Computed values

According to ωB97X-D3(BJ), the product complex of the gas-phase reaction Hf(N(CH3)2)3Cp + HOSiH2OSiH2OH → Hf(OSiH2OSiH2OH)(N(CH3)2)2Cp + HN(CH3)2 (singlet; path: direct proton transfer from the second OH; second reactant: a molecular model of a pair of neighbouring silanols; surface modeled: silica) has a Hf-O distance (bond that the reaction forms) of 2.02 Å, a Hf-O Mayer bond order (bond that the reaction forms) of 0.82, a H-N distance (bond that the reaction forms) of 1.02 Å, a H-N Mayer bond order (bond that the reaction forms) of 0.94, a H-O distance (bond that the reaction forms) of 1.00 Å and a H-O Mayer bond order (bond that the reaction forms) of 0.81.